At the DFT-LDA level, NbW2MoSi8 (space group Cmmm) shows a formation energy per atom of -0.51 eV per atom. At the DFT (PBEsol) level, Nb3MoW2Ru3Ni3 (space group P-1) shows a formation energy per atom of -0.09 eV per atom. At the r2SCAN meta-GGA level, Ca2HgO3 (space group R-3m) shows a formation energy per atom of -2.35 eV per atom. At the mBEEF level, Ta2PdSi2 (space group Immm) shows a formation energy per atom of -0.54 eV per atom. According to SevenNet-0 (machine-learned potential), Ca3InO (space group Pm-3m) has a formation energy per atom of -1.52 eV per atom. According to PET-MAD-S 1.6 (machine-learned potential), Ag4Zn2InGa (space group Cmmm) has a formation energy per atom of 0.01 eV per atom. According to r2SCAN+D3(BJ), SrThBr6 (space group C2/m) has a formation energy per atom of -2.32 eV per atom. According to PET-MAD-S 1.6 (machine-learned potential), CsNaSn2Cl6 (space group R3) has a formation energy per atom of -1.57 eV per atom.